Calculated properties

compound & space group & case & functional & result \\
\hline
InScYN$_3$ & P$\bar{3}$m1, trigonal & ordered P$\bar{3}$m1 structure with 33% unlike-atom pairs & PBE & crystallographic density D$_x$ 6.149 g/cm3; average nearest-neighbor distance 2.339 angstrom; length of lattice vector a 3.356 angstrom; lattice parameter c 16.10 angstrom \\
Hf$_3$Si$_3$N$_8$ & Imm2, orthorhombic & - & r2SCAN & average volume per atom 11.1 Å3/atom \\